Within SevenNet-l3i5 (machine-learned potential), tetragonal GeMoSi (space group No. 107) is found to have a formation energy of -0.30 eV per atom. An atomically thin sheet of HSi₃ (bilayer, parallel stacking, H over Si) was studied in rev-vdW-DF2, where its lattice constant a equals 3.850 Å, its height between the outermost atoms equals 21.40 Å and its spacing of the two layers' centres equals 11.30 Å. Within PBE+D3, cubic antiperovskite Sr3GeO (space group Pm-3m) is found to have a formation energy of -1.46 eV per atom. Within rev-vdW-DF2, an atomically thin sheet of GaIn₂Se₄ (2L, θ = 180°, Se atop Se) (remark: doubtful) is found to have a work function of 4.37 eV. Within PET-OMat-S+D3(BJ) (machine-learned potential), a sheet of InTe (two layers, turned 180°, Te over Te) is found to have a binding energy of the two layers of 0.168 J/m². FeCo2CSn (space group P4/mmm) was studied in r²SCAN (remark: doubtful: it includes the strain energy of another functional's geometry), where its formation energy equals 0.15 eV per atom. Within rSCAN, TiVCo4Sn2 (space group P4/mmm) (1 + 1 superlattice) is found to have a largest spin moment on one atom of 1.201 μB. Within PBE, orthorhombic O₄TiW (space group No. 65) (superlattice, 1/1 stacking) is found to have a mean distance from W to its 6 nearest neighbours of 2.014 Å.